First-principles data

Task: estimate the LDA result for Bi1 S1 Sb1 Te2 in P2/m, #10.
Answer: formation energy referenced to the R-3m phases of Bi2Te2S and Sb2Te2S 2.467 meV per atom and highest Γ-point phonon frequency of the simulation cell 205.8 cm⁻¹

Q: What does r2SCAN+D4 give for Bi1 S2 Sb3 Te4 in Pm, #6 (remark: doubtful: it includes the strain energy of another functional's geometry)?
A: The formation energy referenced to the R-3m phases of Bi2Te2S and Sb2Te2S is 2.163 meV per atom.